When Ru(CH<sub>2</sub>CHCHCH)* on O-precovered Ru(0001), 11.8 O nm⁻² (cell cross-section 1.02 nm^2) is calculated with rev-vdW-DF2, the Bader charge on the adsorbate (net) is 0.77 e, the work function shift upon adsorption is -1.30 eV and the highest harmonic vibrational frequency of the adsorbate is 3109 cm-1.